First-principles data

| formula | symmetry | functional | result |
|---|---|---|---|
| cesium yttrium oxide CsYO<sub>2</sub> | I-42d | DFT (r2SCAN) | electronic dielectric constant 3.14; lowest zone-center optical phonon frequency 56 cm⁻¹; wavenumber of the highest vibrational mode at the Brillouin zone center with TO–LO splitting 679 cm⁻¹ |
| mercury tungstate | C2/c | DFT (r2SCAN) | electronic dielectric constant 4.76 |
| kesterite Na<sub>2</sub>ZnSnS<sub>4</sub> | - | DFT (r2SCAN) | electronic dielectric constant 4.41 |
| B<sub>3</sub>As<sub>2</sub>PO<sub>12</sub> | C2 | DFT (r2SCAN) | electronic dielectric constant 2.94; minimum optical vibrational frequency 91 cm⁻¹; wavenumber of the highest vibrational mode at the Brillouin zone center with TO–LO splitting 1281 cm⁻¹; wavenumber span over which the real part of the dielectric function ε<sub>1</sub> is negative, within 770 to 1250 cm⁻¹ 116 cm⁻¹ |
| Be2Os(CN)6 | Immm | DFT (r2SCAN) | electronic dielectric constant 2.72 |
| lithium tetrafluoroborate | I4<sub>1</sub>/amd | DFT (r2SCAN) | electronic dielectric constant 1.89; minimum optical vibrational frequency 62 cm⁻¹; wavenumber of the highest vibrational mode at the Brillouin zone center with TO–LO splitting 1215 cm⁻¹; Li vibrational wavenumber (in phase with its own images) 232 cm⁻¹ |
| Bi<sub>2</sub>ThB<sub>2</sub>O<sub>8</sub> | R-3m | DFT (r2SCAN) | electronic dielectric constant 5.67 |
| Cd(NO<sub>3</sub>)Br | Pna2<sub>1</sub> | DFT (r2SCAN) | electronic dielectric constant 3.09 |
| GaAl3O6 | Pna21 | DFT (r2SCAN) | electronic dielectric constant 3.22; minimum optical vibrational frequency 106 cm⁻¹; wavenumber of the highest vibrational mode at the Brillouin zone center with TO–LO splitting 882 cm⁻¹; reciprocal effective permittivity for polarons (1/ε∞ − 1/ε0) 0.230 |
| rubidium gold oxide RbAuO<sub>2</sub> | Cmcm | hybrid DFT (HSE06) | electronic dielectric constant 3.13; lowest zone-center optical phonon frequency 56 cm⁻¹; wavenumber of the highest vibrational mode at the Brillouin zone center with TO–LO splitting 692 cm⁻¹ |
| lithium lead chloride LiPbCl<sub>3</sub> | R3c | DFT (r2SCAN) | electronic dielectric constant 3.81 |
| Lu<sub>3</sub>CuSiS<sub>7</sub> | P6<sub>3</sub> | DFT (r2SCAN) | electronic dielectric constant 6.96; lowest zone-center optical phonon frequency 40 cm⁻¹; wavenumber of the highest vibrational mode at the Brillouin zone center with TO–LO splitting 559 cm⁻¹; average frequency of the IR-active modes 139 cm⁻¹ |